formula & symmetry & method & N(E) within ~0.2 eV of E$_{F}$ [states/eV per atom] \\
\hline
tetragonal LaNiRuGe$_{2}$ (lanthanum nickel ruthenium germanide) & I$\bar{4}$m2 & HISS & 0.268 \\